{"compound": "Am₃Rb₂O₆", "space_group": "C2/m", "method": "DFT-r2SCAN", "magnetisation [T]": 0.91, "spin polarisation at Fermi level [%]": 100}
{"compound": "CuSeO₄", "space_group": "Pnma", "method": "r²SCAN shifted to the HSE06 gap", "refractive index at 589 nm (along a)": 1.89, "refractive index at 589 nm (along b)": 1.93, "refractive index at 589 nm (along c)": 1.91}
{"compound": "Ra2NpS4", "space_group": "Pbam", "method": "r²SCAN+rVV10", "sizes of spin moments (with spin-orbit coupling, Np) [μB]": 2.78, "net spin moment (with spin-orbit coupling) [μB per formula unit]": 2.87}
{"compound": "Li₂HfO₆H₆", "space_group": "R-3", "method": "r²SCAN+rVV10", "volume [Å³ per atom]": 7.9}